First-principles data

Crystal & Case & Theory & Remark & Energy of molecular adsorption, with negative values meaning bound [eV] \\
\hline
clean (0001) surface of ruthenium & MoCl5 adsorbed on a full inhibitor layer of ethanol (bound by EtOH → C2H5O* + ½ H2; 5.7 per nm²), less one molecule per cell,, lateral cell area: 1.57 nm² & r2SCAN+rVV10 & not checked against measurements; the inhibitors move aside, over an unknown barrier & -4.93 \\
NH2/NH-terminated amorphous Si3N4 (4.3 NH2/nm², 4.3 NH/nm²) & bis(ethylcyclopentadienyl)ruthenium adsorbed on a full inhibitor layer of 2,2,6,6-tetramethyl-3,5-heptanedione (enol) (bound by Hthd + NH2* → C11H19O2* + NH3; 1.7 per nm²), less one molecule per cell,, lateral cell area: 1.16 nm² & optB88-vdW//r2SCAN+rVV10 & not checked against measurements; crowded by its periodic images; one patch of a glass that a learned potential made; the reference layer relaxed to a lower form; the slab has a lower form & -1.35 \\
bare W(110) & 1-hexene adsorbed, 1.13 nm² cell & optB88-vdW//r2SCAN+rVV10 & not checked against measurements & -1.96 \\
amorphous HfO2 with 6.7×10¹⁴ OH/cm² & tetrakis(dimethylamido)hafnium adsorbed on a full inhibitor layer of 1,2,4-triazole (bound by triazole + OH* → C2H2N3* + H2O; 4.2 per nm²), lateral cell area: 1.19 nm² & HSE06-D3(BJ)//r2SCAN+rVV10 & not checked against measurements; one patch of a glass that a learned potential made & -1.31 \\
amorphous SiO2 with 4.1×10¹⁴ OH/cm² & bis(ethylcyclopentadienyl)ruthenium adsorbed on a full inhibitor layer of butylphosphonic acid (bound by BuPO3H2 + OH* → PC4H10O3* + H2O; 3.4 per nm²), lateral cell area: 1.45 nm² & optB88-vdW//r2SCAN+rVV10 & not checked against measurements; one patch of a glass that a learned potential made; the slab has a lower form & -1.16 \\
bare Cu(111) & H2O adsorbed on a full inhibitor layer of HCOOH (bound by HCOOH → CHO2* + ½ H2; 6.7 per nm²), 1.48 nm² cell & r2SCAN+rVV10 & this method missed its lab check on layers' densities and losses; includes a rearrangement of the surface & -0.71 \\
O-covered TiN(111) (1 ML O in the sites the next N layer would occupy), 1/3 of the O carrying H & HfI4 adsorbed, lateral cell area: 0.93 nm² & r2SCAN+rVV10 & not checked against measurements & -1.43 \\
hydroxylated monoclinic ZrO2(-111) with 4.5 bridging OH nm⁻² & MoO2Cl2 adsorbed on a full inhibitor layer of aniline (bound by aniline + OH* → C6H6N* + H2O; 2.3 per nm²), less one molecule per cell,, lateral cell area: 1.33 nm² & rev-vdW-DF2//r2SCAN+rVV10 & not checked against measurements; includes a rearrangement of the surface & -1.82 \\
amorphous Al2O3 with 7.2 OH per nm² & bis(cyclopentadienyl)dihydridomolybdenum adsorbed on a full inhibitor layer of aniline (bound by aniline + OH* → C6H6N* + H2O; 4.5 per nm²), less one molecule per cell,, 1.11 nm² cell & rev-vdW-DF2//r2SCAN+rVV10 & not checked against measurements; one patch of a glass that a learned potential made; the slab has a lower form & -0.58 \\
model of the native oxide film on cobalt, wurtzite CoO(0001) with bridging OH at a surface density of 5.7 nm⁻² & tricarbonyl(trimethylenemethane)ruthenium adsorbed, lateral cell area: 1.40 nm² & HSE06-D3(BJ)//r2SCAN+rVV10 & not checked against measurements & -0.67 \\
clean (110) surface of molybdenum & Mo(CO)6 adsorbed on a full inhibitor layer of 1,3-dimethylimidazol-2-ylidene (bound by IMe → C5H7N2* + ½ H2; 2.6 per nm²), less one molecule per cell,, lateral cell area: 1.54 nm² & rev-vdW-DF2//r2SCAN+rVV10 & not checked against measurements & -0.51 \\
clean TiSi2(001) with the C54 structure & butanal adsorbed, lateral cell area: 1.57 nm² & RPBE//r2SCAN+rVV10 & not checked against measurements; the adsorbed molecule has a nearly broken bond; the slab has a lower form & -1.17 \\